Computed values

crystal	space group	method	result	measured
AlGe5Mo3	C2, #5	r²SCAN	calculated E_gap 0.0 eV	-
Cl4Na2Sn	Fmm2, #42	r2SCAN+rVV10	E_form -1.7 eV atom⁻¹	-
LiSbSeTe	R3m, #160	r²SCAN	net magnetization 0.0 μB/atom	-
SrS2O6	R-3	r²SCAN	B0 48 GPa	-
BaBe8As2P4	Immm	r2SCAN+rVV10	rigidity modulus 66 GPa; elastic modulus 158 GPa	-
Ca2FGa3O12Si3	P2_1/m, #11	HSE	calculated E_gap 5.7 eV	-
ordered KGa0.75Al0.25O2	Pca2_1, #29	HSE	calculated minimum direct band gap 5.17 eV	-
CuMnS2 (100) surface	I-42d, #122	r²SCAN	WF 6.0 eV	-
SrAg2SiSe4	I222	r²SCAN	net magnetization 0.0 μB/atom	-
CrS	Cccm, #66	r²SCAN	maximum atomic magnetic moment μ_max 3.31 μB; net magnetization 0.00 T; lowest energy among non-FM spin configurations, referenced to FM -16 meV per magnetic atom	CrS (C2/c): ordered moment = 3.4 μB (for Cr, 77 K)
Al2O7Si2	P-1, #2	HSE	net magnetization 0.0 μB/atom	-
BLiSe2	P-4m2, #115	r2SCAN+rVV10	E_form -0.5 eV atom⁻¹	-
Ca2Cu6Mg2Zn9 (0001) surface	R-3m, #166	r²SCAN	γ_surf 1.1 J m⁻²	-
Ca2Nb2O7	P21	HSE	calculated E_gap 4.7 eV	Ca2Nb2O7 (phase not stated): band gap = 4.3 eV (powder)
ordered Na0.5Li0.5Zn2InTe4	P-42m, #111	HSE	V/N 32 Å^3/atom	-
CuH2Pd4	Immm, #71	r²SCAN	V/N 11 Å^3/atom	-